First-principles data

crystal & case & theory & remark & transition-state energy relative to the separated reactants [eV] & ΔE$_{TS}$ = E$_{TS}$(with inhibitor) − E$_{TS}$(without inhibitor), best site on each surface [eV] \\
\hline
clean (0001) facet of Ru & reaction AlH3(NMe3) → AlH2(NMe3)* + H* (AlH3(NMe3) = trihydrido(trimethylamine)aluminium) at a full inhibitor layer of (dimethylamino)trimethylsilane (bound by SiMe3(NMe2) → SiC5H14N* + ½ H2; 1.9 per nm²), less one molecule per cell,, slab cell with a surface area of 1.57 nm² & r2SCAN+rVV10 & not checked against measurements; an unconfirmed saddle & -4.14 & 0.44 \\